Computed values

PBEsol run on Y4AuCu2Zn intermetallic (R-3m, No. 166), (10-10) face, thickness t = 5.7 Å finished: surface energy σ = 1.26 J/m^2
r2SCAN run on strontium magnesium aluminum silicide (SrMgAl3Si) (P3m1, No. 156) finished: average DOS within approximately ±0.4 eV of the Fermi level = 0.330 states/eV per atom